Relaxed structures from a DFT study of Ni(acac)2 adsorbed on Ni/Si-terminated NiSi(111) precovered with 2.6 N(CH3)2 per nm²

They can include metastable forms and reference structures, such as a clean host or a free molecule. Learned potentials proposed many of the starting structures, and made any amorphous part.

A slab (C18H38N4Ni57O4Si64), relaxed in rev-vdW-DF2 with the first 68 atoms held:
185
Lattice="12.7812 0 0 -2.3901 12.0786 0 0 0 30" pbc="T T F"
Si 12.391 1.375 6
Si 5.402 4.395 6
Si 11.195 7.415 6
Si 4.207 10.434 6
Ni 7.761 0.351 6.214
Ni 0.773 3.371 6.214
Ni 6.566 6.391 6.214
Ni -0.422 9.41 6.214
Si 2.795 2.331 6.349
Si 8.588 5.351 6.349
Si 1.6 8.37 6.349
Si 7.393 11.39 6.349
Si 8.068 2.721 6.425
Si 1.08 5.741 6.425
Si 6.873 8.76 6.425
Si -0.115 11.78 6.425
Ni 10.09 1.681 6.56
Ni 3.102 4.701 6.56
Ni 8.895 7.721 6.56
Ni 1.907 10.74 6.56
Si 5.46 0.657 6.774
Si 11.253 3.677 6.774
Si 4.265 6.697 6.774
Si 10.058 9.716 6.774
Ni 4.741 2.824 7.511
Ni 10.534 5.844 7.511
Ni 3.546 8.863 7.511
Ni 9.339 11.883 7.511
Ni 1.213 1.257 7.78
Ni 7.007 4.277 7.78
Ni 0.018 7.296 7.78
Ni 5.811 10.316 7.78
Si 7.483 0.404 8.517
Si 0.494 3.424 8.517
Si 6.288 6.443 8.517
Si -0.701 9.463 8.517
Ni 8.646 2.4 8.731
Ni 1.658 5.42 8.731
Ni 7.451 8.439 8.731
Ni 0.463 11.459 8.731
Si 10.668 1.36 8.866
Si 3.16 1.75 8.942
Si 3.68 4.379 8.866
Si 8.953 4.77 8.942
Si 9.473 7.399 8.866
Si 1.965 7.789 8.942
Si 2.485 10.419 8.866
Si 7.758 10.809 8.942
Ni 5.182 0.71 9.077
Ni 10.975 3.73 9.077
Ni 3.987 6.749 9.077
Ni 9.78 9.769 9.077
Si 6.345 2.706 9.291
Si -0.643 5.725 9.291
Si 5.15 8.745 9.291
Si -1.838 11.765 9.291
Ni -0.167 1.853 10.028
Ni 5.627 4.873 10.028
Ni -1.362 7.892 10.028
Ni 4.432 10.912 10.028
Ni 9.087 0.286 10.296
Ni 2.099 3.305 10.296
Ni 7.892 6.325 10.296
Ni 0.903 9.345 10.296
Si 8.368 2.453 11.033
Si 1.38 5.472 11.033
Si 7.173 8.492 11.033
Si 0.185 11.512 11.033
Ni 2.549 7.489 11.205
Ni 8.331 10.494 11.239
Ni 3.701 1.474 11.28
Ni 9.519 4.466 11.263
Si 11.534 3.383 11.409
Si 4.058 3.819 11.411
Si 4.572 6.424 11.419
Si 9.839 6.823 11.399
Si 10.36 9.43 11.405
Si 5.701 0.363 11.503
Si 11.029 0.775 11.459
Ni 6.045 2.697 11.518
Ni 4.858 8.777 11.544
Si 2.841 9.86 11.451
Ni -0.894 5.755 11.605
Ni -2.115 11.771 11.618
Si 1.409 1.69 11.737
Si 7.202 4.735 11.773
Si 0.267 7.749 11.783
Si 6.036 10.783 11.762
Ni 0.691 3.907 12.586
Ni -0.47 9.905 12.601
Ni 7.652 0.914 12.695
Ni 6.442 6.973 12.727
Ni 9.92 2.329 12.838
Ni 2.992 5.396 12.822
Ni 8.74 8.373 12.809
Ni 1.707 11.373 12.88
Ni 4.737 3.65 13.556
Si 9.186 4.422 13.62
Ni 10.31 6.469 13.576
Si 2.344 7.465 13.561
Ni 3.385 9.53 13.649
Si 7.948 10.451 13.597
Ni 11.509 0.443 13.666
Si 2.595 3.218 13.717
Si 6.714 2.617 13.786
Si 5.404 8.607 13.84
Ni 1.019 1.671 13.936
Si 10.726 8.752 13.936
Ni 5.642 10.807 13.946
Si 11.844 2.787 14
Ni 6.935 4.813 13.966
Si -0.702 5.19 14.042
Ni -0.043 7.588 14
Si -1.926 11.169 14.046
Si 4.865 5.862 14.231
Si 3.602 11.838 14.188
Si 9.316 0.64 14.346
Si 8.158 6.748 14.338
Si 1.19 9.6 14.266
Si 2.948 0.483 14.477
H 2.007 5.428 15.388
N -0.014 6.053 15.505
Ni 1.029 0.251 15.792
O 3.904 0.782 15.818
O 0.942 9.925 15.913
C 5.241 0.273 15.989
H 9.46 3.02 16.001
N 4.765 6.018 15.983
H 8.591 9.101 15.968
N 9.317 0.918 16.072
C 1.202 5.511 16.128
H 10.811 6.589 16.141
N 8.124 7.044 16.059
H 5.959 2.31 16.246
H 4.294 3.967 16.189
H 5.637 7.908 16.357
H 7.696 5.021 16.485
H 6.775 10.937 16.503
H 1.005 4.511 16.558
C -1.003 6.308 16.577
H 3.879 7.857 16.613
C 9.655 2.188 16.692
C 4.81 7.271 16.717
C 8.494 8.29 16.703
C 6.015 1.34 16.758
C 4.43 4.866 16.81
C 1.928 10.099 16.848
C 2.83 11.104 16.829
H 7.073 1.059 16.853
H 1.537 6.184 16.934
H 10.723 2.226 16.995
C 7.993 5.946 17.003
C 7.1 11.873 16.984
O 1.178 1.711 17.064
O -1.704 10.981 17.1
H 11.646 5.401 17.199
H -0.645 7.133 17.216
H 9.46 8.202 17.236
H 8.158 11.761 17.298
H 3.497 5.029 17.38
H 7.727 8.589 17.447
H 5.237 4.657 17.54
H 8.947 5.757 17.538
H 9.038 2.346 17.598
H 1.845 8.078 17.581
H 3.582 11.074 17.623
H 5.568 1.455 17.761
H 7.224 6.172 17.765
H 4.979 7.072 17.789
H 6.485 12.019 17.894
C 1.832 9.109 17.966
C 1.225 1.544 18.329
C -1.655 11.18 18.365
H 0.872 9.247 18.491
H 2.648 9.235 18.69
H 2.479 3.206 18.821
H -1.52 9.075 18.78
H 0.744 3.552 18.919
C 1.027 0.322 18.996
C 1.509 2.79 19.135
H 9.713 9.814 19.224
C 10.804 9.974 19.217
H 1.073 0.327 20.084
H 1.531 2.598 20.215
H -1.642 10.098 20.255

A slab (C18H38N4Ni57O4Si64, net moment 0.4 μB), relaxed in rev-vdW-DF2 with the first 68 atoms held:
185
Lattice="12.7812 0 0 -2.3901 12.0786 0 0 0 30" pbc="T T F"
Si 12.391 1.375 6
Si 5.402 4.395 6
Si 11.195 7.415 6
Si 4.207 10.434 6
Ni 7.761 0.351 6.214
Ni 0.773 3.371 6.214
Ni 6.566 6.391 6.214
Ni -0.422 9.41 6.214
Si 2.795 2.331 6.349
Si 8.588 5.351 6.349
Si 1.6 8.37 6.349
Si 7.393 11.39 6.349
Si 8.068 2.721 6.425
Si 1.08 5.741 6.425
Si 6.873 8.76 6.425
Si -0.115 11.78 6.425
Ni 10.09 1.681 6.56
Ni 3.102 4.701 6.56
Ni 8.895 7.721 6.56
Ni 1.907 10.74 6.56
Si 5.46 0.657 6.774
Si 11.253 3.677 6.774
Si 4.265 6.697 6.774
Si 10.058 9.716 6.774
Ni 4.741 2.824 7.511
Ni 10.534 5.844 7.511
Ni 3.546 8.863 7.511
Ni 9.339 11.883 7.511
Ni 1.213 1.257 7.78
Ni 7.007 4.277 7.78
Ni 0.018 7.296 7.78
Ni 5.811 10.316 7.78
Si 7.483 0.404 8.517
Si 0.494 3.424 8.517
Si 6.288 6.443 8.517
Si -0.701 9.463 8.517
Ni 8.646 2.4 8.731
Ni 1.658 5.42 8.731
Ni 7.451 8.439 8.731
Ni 0.463 11.459 8.731
Si 10.668 1.36 8.866
Si 3.16 1.75 8.942
Si 3.68 4.379 8.866
Si 8.953 4.77 8.942
Si 9.473 7.399 8.866
Si 1.965 7.789 8.942
Si 2.485 10.419 8.866
Si 7.758 10.809 8.942
Ni 5.182 0.71 9.077
Ni 10.975 3.73 9.077
Ni 3.987 6.749 9.077
Ni 9.78 9.769 9.077
Si 6.345 2.706 9.291
Si -0.643 5.725 9.291
Si 5.15 8.745 9.291
Si -1.838 11.765 9.291
Ni -0.167 1.853 10.028
Ni 5.627 4.873 10.028
Ni -1.362 7.892 10.028
Ni 4.432 10.912 10.028
Ni 9.087 0.286 10.296
Ni 2.099 3.305 10.296
Ni 7.892 6.325 10.296
Ni 0.903 9.345 10.296
Si 8.368 2.453 11.033
Si 1.38 5.472 11.033
Si 7.173 8.492 11.033
Si 0.185 11.512 11.033
Ni 3.719 1.445 11.244
Ni 9.511 4.469 11.286
Ni 2.533 7.488 11.274
Ni 8.329 10.509 11.27
Si 5.739 0.372 11.411
Si 11.041 0.787 11.424
Si 4.569 6.423 11.443
Si 10.339 9.415 11.415
Si 2.848 9.841 11.448
Si 11.531 3.383 11.453
Si 4.035 3.813 11.455
Ni -0.929 5.724 11.538
Si 9.844 6.805 11.456
Ni 6.056 2.736 11.573
Ni 4.868 8.761 11.563
Ni -2.122 11.78 11.566
Si 6.03 10.749 11.743
Si 1.428 1.722 11.783
Si 7.225 4.731 11.754
Si 0.238 7.745 11.756
Ni 7.676 0.865 12.582
Ni 6.542 6.872 12.568
Ni -0.494 9.952 12.571
Ni 9.901 2.303 12.793
Ni 0.639 3.892 12.772
Ni 2.931 5.36 12.826
Ni 8.731 8.322 12.823
Ni 1.741 11.406 12.827
Ni 11.486 0.325 13.619
Si 3.36 1.385 13.614
Si 2.165 7.426 13.646
Ni 4.536 3.466 13.656
Ni 10.331 6.467 13.663
Ni 3.256 9.514 13.663
Si 7.937 10.312 13.663
Si -0.44 5.537 13.839
Si 6.509 2.379 13.925
Ni 6.852 4.631 13.925
Si 4.907 5.908 13.933
Ni -0.147 7.754 13.935
Si 10.659 8.853 13.93
Ni 5.61 10.526 13.908
Si -1.701 11.409 13.935
Si 3.709 11.835 13.944
Ni 1.017 1.595 13.962
Si 9.268 4.303 14.033
Si 11.735 2.603 14.096
Si 9.297 0.461 14.157
Si 2.355 3.61 14.327
Si 8.112 6.571 14.309
Si 1.079 9.715 14.319
Si 4.891 8.316 14.599
O 11.071 2.844 15.705
O 9.264 0.79 15.875
C 9.911 3.718 15.92
N 7.832 6.994 15.985
H 9.076 8.706 15.973
N 0.856 10.073 16.015
H 1.945 11.879 16.032
N 2.331 3.844 16.059
H 0.291 4.302 16.252
H 11.162 5.456 16.309
N 4.668 8.415 16.344
H 4.24 3.005 16.404
H 6.569 5.351 16.371
H 3.46 6.695 16.373
H -0.102 8.24 16.441
C 8.44 1.715 16.527
C 8.766 3.021 16.537
H 6.68 0.494 16.64
Ni 11.084 1.036 16.617
H 5.696 10.243 16.577
C 1.162 11.362 16.607
H 0.271 12.02 16.632
C 8.431 8.132 16.654
C 3.576 3.782 16.816
C 1.242 4.505 16.759
H 4.141 4.734 16.791
C 10.382 4.863 16.808
H 1.38 5.604 16.82
C 7.012 6.215 16.893
C 0.022 9.247 16.875
H 9.552 5.544 17.033
C 3.68 7.575 16.994
H 7.654 8.818 17.036
H -0.99 9.681 17.015
H 8.082 3.675 17.081
H 2.73 8.127 17.147
C 4.948 9.623 17.096
H 4.032 10.232 17.24
C 7.329 1.094 17.301
H 6.191 6.833 17.296
O -0.065 1.456 17.378
H 9.054 7.803 17.512
H 1.526 11.227 17.644
O 8.321 11.606 17.657
H 6.719 1.865 17.791
H 1.151 4.108 17.785
H 10.788 4.457 17.751
H 7.608 5.84 17.752
H 3.36 3.55 17.873
H 0.49 9.144 17.873
H 2.4 1.65 18.033
H 4.034 7.222 17.983
H 7.737 0.413 18.067
H 5.343 9.37 18.101
C 0.462 0.805 18.354
C 9.05 11.214 18.636
C 1.754 1.376 18.875
C 10.297 11.758 18.972
H 7.489 9.819 19.136
H 1.542 2.295 19.446
H 2.277 0.67 19.532
H 9.141 9.233 19.494
C 8.48 10.112 19.498
H -1.946 11.319 19.812
H 8.398 10.456 20.54

A slab (C18H38N4Ni57O4Si64, net moment 1 μB), relaxed in rev-vdW-DF2 with the first 68 atoms held:
185
Lattice="12.7812 0 0 -2.3901 12.0786 0 0 0 30" pbc="T T F"
Si 12.391 1.375 6
Si 5.402 4.395 6
Si 11.195 7.415 6
Si 4.207 10.434 6
Ni 7.761 0.351 6.214
Ni 0.773 3.371 6.214
Ni 6.566 6.391 6.214
Ni -0.422 9.41 6.214
Si 2.795 2.331 6.349
Si 8.588 5.351 6.349
Si 1.6 8.37 6.349
Si 7.393 11.39 6.349
Si 8.068 2.721 6.425
Si 1.08 5.741 6.425
Si 6.873 8.76 6.425
Si -0.115 11.78 6.425
Ni 10.09 1.681 6.56
Ni 3.102 4.701 6.56
Ni 8.895 7.721 6.56
Ni 1.907 10.74 6.56
Si 5.46 0.657 6.774
Si 11.253 3.677 6.774
Si 4.265 6.697 6.774
Si 10.058 9.716 6.774
Ni 4.741 2.824 7.511
Ni 10.534 5.844 7.511
Ni 3.546 8.863 7.511
Ni 9.339 11.883 7.511
Ni 1.213 1.257 7.78
Ni 7.007 4.277 7.78
Ni 0.018 7.296 7.78
Ni 5.811 10.316 7.78
Si 7.483 0.404 8.517
Si 0.494 3.424 8.517
Si 6.288 6.443 8.517
Si -0.701 9.463 8.517
Ni 8.646 2.4 8.731
Ni 1.658 5.42 8.731
Ni 7.451 8.439 8.731
Ni 0.463 11.459 8.731
Si 10.668 1.36 8.866
Si 3.16 1.75 8.942
Si 3.68 4.379 8.866
Si 8.953 4.77 8.942
Si 9.473 7.399 8.866
Si 1.965 7.789 8.942
Si 2.485 10.419 8.866
Si 7.758 10.809 8.942
Ni 5.182 0.71 9.077
Ni 10.975 3.73 9.077
Ni 3.987 6.749 9.077
Ni 9.78 9.769 9.077
Si 6.345 2.706 9.291
Si -0.643 5.725 9.291
Si 5.15 8.745 9.291
Si -1.838 11.765 9.291
Ni -0.167 1.853 10.028
Ni 5.627 4.873 10.028
Ni -1.362 7.892 10.028
Ni 4.432 10.912 10.028
Ni 9.087 0.286 10.296
Ni 2.099 3.305 10.296
Ni 7.892 6.325 10.296
Ni 0.903 9.345 10.296
Si 8.368 2.453 11.033
Si 1.38 5.472 11.033
Si 7.173 8.492 11.033
Si 0.185 11.512 11.033
Ni 3.706 1.478 11.274
Ni 9.528 4.461 11.25
Ni 2.542 7.484 11.268
Ni 8.325 10.5 11.257
Si 5.739 0.38 11.436
Si 11.038 0.777 11.44
Si 11.545 3.394 11.415
Si 4.05 3.817 11.442
Si 4.554 6.401 11.44
Si 10.327 9.414 11.413
Si 2.848 9.86 11.438
Ni 6.056 2.72 11.529
Si 9.84 6.806 11.462
Ni 4.853 8.757 11.539
Ni -0.916 5.744 11.557
Ni -2.111 11.778 11.6
Si 0.253 7.75 11.729
Si 1.407 1.711 11.774
Si 7.239 4.726 11.752
Si 6.032 10.766 11.756
Ni -0.523 9.948 12.547
Ni 7.66 0.882 12.662
Ni 0.626 3.953 12.708
Ni 6.439 6.915 12.725
Ni 9.915 2.29 12.826
Ni 8.723 8.334 12.833
Ni 1.773 11.436 12.799
Ni 2.982 5.354 12.87
Ni 11.485 0.348 13.624
Ni 4.605 3.418 13.62
Si 9.265 4.414 13.623
Ni 3.324 9.482 13.639
Si 7.905 10.381 13.616
Ni 10.384 6.466 13.674
Si 2.183 7.398 13.671
Si 6.631 2.491 13.814
Si 5.343 8.534 13.832
Si 11.862 2.641 13.913
Si 2.431 3.321 13.911
Ni 6.918 4.691 13.924
Ni -0.138 7.705 13.87
Ni 5.603 10.737 13.926
Ni 1.066 1.475 13.985
Si 10.671 8.814 13.965
Si 1.113 9.677 14.124
Si -1.841 11.253 14.086
Si 3.429 1.081 14.153
Si -0.422 5.442 14.165
Si 4.87 5.721 14.217
Si 3.611 11.816 14.199
Si 9.298 0.572 14.311
Si 8.164 6.647 14.323
O 0.749 10.201 15.718
O 3.925 0.845 15.781
N -0.172 5.209 15.905
Ni -0.714 11.888 15.942
C 5.222 0.25 16.015
N 9.262 0.87 16.032
H 9.01 2.959 15.974
H 1.883 5.774 16.037
N 4.789 5.896 15.971
N 8.081 6.922 16.047
H 8.572 8.973 15.983
H 4.373 3.837 16.217
H 1.556 4.014 16.16
H 6.143 2.201 16.338
H 5.617 7.812 16.323
C 1.166 5.02 16.425
H 10.711 5.985 16.351
H 7.583 4.912 16.454
H 6.97 10.894 16.499
C 9.471 2.187 16.607
H 3.86 7.715 16.598
H 10.549 2.432 16.712
C 4.81 7.156 16.695
C 8.498 8.146 16.704
C 1.736 10.118 16.69
C 6.036 1.233 16.85
C 4.497 4.748 16.821
C -1.075 5.912 16.813
C 2.707 11.045 16.778
O 1.051 1.37 16.938
H 7.039 0.835 17.046
C 7.92 5.819 16.981
H -0.738 6.944 17.036
H 1.568 8.008 17.003
C 7.197 11.868 16.957
H 9.486 8.034 17.191
O -1.297 10.62 17.315
H 8.264 11.883 17.254
H 3.573 4.899 17.407
H 5.322 4.57 17.538
H 1.159 5.083 17.524
H 8.868 5.587 17.509
H 7.765 8.434 17.484
H 3.475 10.874 17.537
H 9.007 2.24 17.609
C 1.569 8.942 17.592
H 5.511 1.408 17.806
H 11.619 5.361 17.767
H 7.166 6.066 17.75
H 4.995 6.97 17.766
H -0.435 3.252 17.912
H 6.588 11.96 17.878
C 0.459 1.318 18.073
H 0.591 9.006 18.094
H 2.366 8.894 18.345
C -1.9 10.927 18.395
C 0.087 2.653 18.671
C 0.149 0.154 18.791
H 1.004 3.196 18.948
H -1.734 8.871 19.016
H 9.425 9.577 19.228
C 10.506 9.779 19.307
H 12.237 2.547 19.562
H 12.419 0.271 19.746
H 10.72 10.02 20.358

A slab (C18H38N4Ni57O4Si64, net moment 1.3 μB), relaxed in rev-vdW-DF2 with the first 68 atoms held:
185
Lattice="12.7812 0 0 -2.3901 12.0786 0 0 0 30" pbc="T T F"
Si 12.391 1.375 6
Si 5.402 4.395 6
Si 11.195 7.415 6
Si 4.207 10.434 6
Ni 7.761 0.351 6.214
Ni 0.773 3.371 6.214
Ni 6.566 6.391 6.214
Ni -0.422 9.41 6.214
Si 2.795 2.331 6.349
Si 8.588 5.351 6.349
Si 1.6 8.37 6.349
Si 7.393 11.39 6.349
Si 8.068 2.721 6.425
Si 1.08 5.741 6.425
Si 6.873 8.76 6.425
Si -0.115 11.78 6.425
Ni 10.09 1.681 6.56
Ni 3.102 4.701 6.56
Ni 8.895 7.721 6.56
Ni 1.907 10.74 6.56
Si 5.46 0.657 6.774
Si 11.253 3.677 6.774
Si 4.265 6.697 6.774
Si 10.058 9.716 6.774
Ni 4.741 2.824 7.511
Ni 10.534 5.844 7.511
Ni 3.546 8.863 7.511
Ni 9.339 11.883 7.511
Ni 1.213 1.257 7.78
Ni 7.007 4.277 7.78
Ni 0.018 7.296 7.78
Ni 5.811 10.316 7.78
Si 7.483 0.404 8.517
Si 0.494 3.424 8.517
Si 6.288 6.443 8.517
Si -0.701 9.463 8.517
Ni 8.646 2.4 8.731
Ni 1.658 5.42 8.731
Ni 7.451 8.439 8.731
Ni 0.463 11.459 8.731
Si 10.668 1.36 8.866
Si 3.16 1.75 8.942
Si 3.68 4.379 8.866
Si 8.953 4.77 8.942
Si 9.473 7.399 8.866
Si 1.965 7.789 8.942
Si 2.485 10.419 8.866
Si 7.758 10.809 8.942
Ni 5.182 0.71 9.077
Ni 10.975 3.73 9.077
Ni 3.987 6.749 9.077
Ni 9.78 9.769 9.077
Si 6.345 2.706 9.291
Si -0.643 5.725 9.291
Si 5.15 8.745 9.291
Si -1.838 11.765 9.291
Ni -0.167 1.853 10.028
Ni 5.627 4.873 10.028
Ni -1.362 7.892 10.028
Ni 4.432 10.912 10.028
Ni 9.087 0.286 10.296
Ni 2.099 3.305 10.296
Ni 7.892 6.325 10.296
Ni 0.903 9.345 10.296
Si 8.368 2.453 11.033
Si 1.38 5.472 11.033
Si 7.173 8.492 11.033
Si 0.185 11.512 11.033
Ni 3.742 1.433 11.242
Ni 8.344 10.512 11.24
Ni 9.51 4.456 11.256
Ni 2.551 7.492 11.271
Si 5.756 0.359 11.449
Si 11.03 0.788 11.409
Si 11.506 3.387 11.414
Si 4.574 6.42 11.414
Si 10.355 9.403 11.435
Ni 6.049 2.719 11.543
Si 4.044 3.799 11.457
Si 9.866 6.786 11.519
Si 2.85 9.848 11.47
Ni -2.119 11.771 11.548
Ni -0.91 5.718 11.579
Ni 4.882 8.773 11.569
Si 1.47 1.687 11.735
Si 0.24 7.758 11.726
Si 6.046 10.777 11.725
Si 7.218 4.747 11.787
Ni -0.48 9.951 12.591
Ni 7.622 0.89 12.729
Ni 0.625 3.871 12.65
Ni 6.468 6.981 12.657
Ni 2.896 5.334 12.803
Ni 8.759 8.339 12.833
Ni 9.915 2.264 12.855
Ni 1.795 11.393 12.889
Ni 11.484 0.315 13.57
Si 3.403 1.364 13.628
Si 2.195 7.418 13.607
Si 7.912 10.351 13.584
Ni 4.525 3.474 13.68
Si 9.241 4.289 13.685
Ni 3.358 9.424 13.681
Si 6.591 2.552 13.818
Ni 10.501 6.339 13.799
Ni 5.592 10.611 13.842
Ni 1.063 1.532 13.891
Si 4.825 5.828 13.936
Ni -0.125 7.759 13.878
Si -1.754 11.36 13.898
Si 11.821 2.577 13.997
Ni 6.854 4.753 13.991
Si -0.027 5.553 14.037
Si 10.675 8.83 14.023
Si 8.261 6.507 14.093
Si 2.299 3.579 14.215
Si 9.31 0.467 14.285
Si 5.304 8.371 14.269
Si 1.161 9.674 14.288
Si 3.623 11.755 14.271
O 0.485 5.134 15.639
O 11.632 2.975 15.694
H 7.823 8.785 15.807
C 1.57 4.206 15.949
N 5.787 0.032 15.983
N 9.189 0.537 16.018
H 8.321 2.454 16.035
N 5.781 8.297 15.988
N 0.847 9.727 16.008
H 5.224 2.079 16.055
H -0.068 11.627 16.051
Ni 11.243 4.999 16.183
H 2.996 5.8 16.237
H 1.791 7.875 16.368
H 7.977 10.913 16.423
H 3.935 0.955 16.539
C -0.164 2.443 16.536
H 7.507 7.155 16.47
C 7.143 8.207 16.45
H 4.194 10.228 16.487
H 11.907 0.439 16.614
C 5.032 1.126 16.569
C 1.06 2.992 16.638
H 3.819 7.863 16.607
C -0.012 10.704 16.647
C 8.538 1.623 16.72
O 9.469 4.548 16.756
C 2.583 4.954 16.801
H -1.046 10.321 16.781
H 6.866 4.54 16.943
C 1.116 8.579 16.871
C 7.145 11.484 16.865
C 4.851 7.751 16.962
H 6.303 10.791 17.013
C 3.658 11.061 16.959
H 3.42 4.291 17.075
H 0.197 8.024 17.117
H 7.595 1.297 17.19
H 5.039 6.676 17.159
C 12.183 1.249 17.307
H 1.766 2.499 17.312
O 11.391 6.52 17.366
H 2.722 10.669 17.39
H 9.203 2.026 17.505
H 7.232 8.589 17.486
H 5.32 1.249 17.629
C 8.79 5.163 17.651
H 2.104 5.331 17.721
H 0.382 10.96 17.65
H 1.596 8.914 17.812
H 4.277 11.449 17.792
H 11.297 1.488 17.914
C 7.403 4.623 17.905
H 4.944 8.294 17.923
H 7.471 11.847 17.855
H 0.206 0.901 17.971
C 10.498 6.886 18.209
H 7.465 3.608 18.328
C 9.246 6.272 18.381
H 10.808 8.996 18.428
H 6.831 5.259 18.593
H 8.575 6.695 19.128
C 10.842 8.09 19.055
H -0.913 7.999 19.44
H 10.145 8.218 19.892

A slab (C18H38N4Ni57O4Si64), relaxed in rev-vdW-DF2 with the first 68 atoms held:
185
Lattice="12.7812 0 0 -2.3901 12.0786 0 0 0 30" pbc="T T F"
Si 12.391 1.375 6
Si 5.402 4.395 6
Si 11.195 7.415 6
Si 4.207 10.434 6
Ni 7.761 0.351 6.214
Ni 0.773 3.371 6.214
Ni 6.566 6.391 6.214
Ni -0.422 9.41 6.214
Si 2.795 2.331 6.349
Si 8.588 5.351 6.349
Si 1.6 8.37 6.349
Si 7.393 11.39 6.349
Si 8.068 2.721 6.425
Si 1.08 5.741 6.425
Si 6.873 8.76 6.425
Si -0.115 11.78 6.425
Ni 10.09 1.681 6.56
Ni 3.102 4.701 6.56
Ni 8.895 7.721 6.56
Ni 1.907 10.74 6.56
Si 5.46 0.657 6.774
Si 11.253 3.677 6.774
Si 4.265 6.697 6.774
Si 10.058 9.716 6.774
Ni 4.741 2.824 7.511
Ni 10.534 5.844 7.511
Ni 3.546 8.863 7.511
Ni 9.339 11.883 7.511
Ni 1.213 1.257 7.78
Ni 7.007 4.277 7.78
Ni 0.018 7.296 7.78
Ni 5.811 10.316 7.78
Si 7.483 0.404 8.517
Si 0.494 3.424 8.517
Si 6.288 6.443 8.517
Si -0.701 9.463 8.517
Ni 8.646 2.4 8.731
Ni 1.658 5.42 8.731
Ni 7.451 8.439 8.731
Ni 0.463 11.459 8.731
Si 10.668 1.36 8.866
Si 3.16 1.75 8.942
Si 3.68 4.379 8.866
Si 8.953 4.77 8.942
Si 9.473 7.399 8.866
Si 1.965 7.789 8.942
Si 2.485 10.419 8.866
Si 7.758 10.809 8.942
Ni 5.182 0.71 9.077
Ni 10.975 3.73 9.077
Ni 3.987 6.749 9.077
Ni 9.78 9.769 9.077
Si 6.345 2.706 9.291
Si -0.643 5.725 9.291
Si 5.15 8.745 9.291
Si -1.838 11.765 9.291
Ni -0.167 1.853 10.028
Ni 5.627 4.873 10.028
Ni -1.362 7.892 10.028
Ni 4.432 10.912 10.028
Ni 9.087 0.286 10.296
Ni 2.099 3.305 10.296
Ni 7.892 6.325 10.296
Ni 0.903 9.345 10.296
Si 8.368 2.453 11.033
Si 1.38 5.472 11.033
Si 7.173 8.492 11.033
Si 0.185 11.512 11.033
Ni 2.528 7.481 11.249
Ni 3.721 1.442 11.254
Ni 9.519 4.461 11.259
Ni 8.321 10.501 11.256
Si 5.744 0.368 11.423
Si 11.549 3.39 11.434
Si 4.551 6.41 11.424
Si 10.34 9.421 11.432
Si 11.024 0.788 11.475
Si 4.037 3.807 11.453
Si 9.826 6.827 11.477
Si 2.84 9.845 11.471
Ni 6.059 2.735 11.571
Ni -0.934 5.758 11.577
Ni 4.859 8.778 11.574
Ni -2.133 11.788 11.573
Si 1.425 1.718 11.77
Si 7.229 4.737 11.761
Si 0.245 7.754 11.752
Si 6.036 10.773 11.76
Ni 7.695 0.883 12.575
Ni 0.708 3.916 12.622
Ni 6.488 6.927 12.588
Ni -0.492 9.942 12.58
Ni 2.94 5.361 12.836
Ni 9.927 2.341 12.852
Ni 8.726 8.38 12.857
Ni 1.742 11.392 12.852
Si 3.366 1.372 13.622
Ni 4.531 3.447 13.641
Si 9.159 4.406 13.643
Si 2.188 7.424 13.633
Si 7.965 10.448 13.637
Ni 11.484 0.445 13.697
Ni 10.278 6.492 13.703
Ni 3.31 9.506 13.687
Ni 1.043 1.597 13.949
Si 6.462 2.343 13.941
Ni 6.83 4.627 13.933
Si -0.575 5.369 13.928
Ni -0.162 7.645 13.917
Si 5.244 8.393 13.942
Ni 5.64 10.672 13.932
Si -1.747 11.402 13.947
Si 11.88 2.805 13.995
Si 4.877 5.825 13.98
Si 10.683 8.865 13.993
Si 3.698 11.876 13.968
Si 9.258 0.615 14.325
Si 2.338 3.599 14.284
Si 8.056 6.644 14.33
Si 1.082 9.647 14.31
N 9.002 0.962 16.012
H 9.907 2.872 15.995
N 2.277 3.835 16.004
H 1.337 5.725 15.956
N 7.775 6.984 16.02
H 8.672 8.892 16.014
N 0.86 9.944 16.014
H 1.714 11.871 15.989
H 3.144 1.96 16.442
H 0.099 8.007 16.371
H 5.816 11.13 16.438
H 6.982 5.073 16.451
C 1.966 5.113 16.619
H 10.919 5.728 16.606
C 8.011 8.274 16.639
C 9.313 2.228 16.659
C 1.384 11.108 16.709
H 9.03 11.971 16.744
H 2.891 5.69 16.841
H 7.066 8.834 16.793
C 8.293 0.051 16.895
H 8.385 2.774 16.926
C 2.946 2.925 16.925
C 7.011 6.09 16.876
C 0.451 8.891 16.927
H 5.961 6.43 16.997
H 7.266 0.409 17.112
H 10.129 10.627 17.203
H 3.911 3.347 17.275
H 2.251 10.84 17.346
H 0.607 11.559 17.354
H 9.907 2.064 17.574
H 1.427 4.955 17.567
H 8.492 8.146 17.628
H 1.288 8.578 17.585
H -0.383 9.231 17.574
C 9.49 11.436 17.587
H 9.655 5.2 17.723
C 10.579 5.791 17.655
H 2.307 2.749 17.809
H 7.468 6.04 17.882
H 10.369 6.843 17.886
H 6.441 12.035 17.857
H 8.684 10.978 18.185
C 12.666 0.308 18.448
O 12.267 1.526 18.43
O 11.769 3.942 18.474
C 11.628 5.214 18.561
H -1.176 10.855 19.152
C -1.433 11.912 19.218
Ni 0.229 2.923 19.372
C -0.392 6.047 19.392
H -0.599 7.116 19.391
C 1.701 0.655 20.069
O 1.497 1.91 20.242
C 0.628 5.559 20.216
O 0.974 4.326 20.305
H 3.783 0.601 20.553
H 0.577 11.092 20.707
H 2.493 6.444 20.776
C 2.855 0.094 20.858
H 1.086 7.533 20.987
C 1.435 6.497 21.074
H 2.709 0.303 21.927
H 1.378 6.179 22.125
